r²SCAN+rVV10 gives an As (0001) (R-3m)/SiO$_2$ (101) (I-42d) junction (remark: this method failed a lab check: work of separation) an ideal work of separation of 0.17 J/m^2.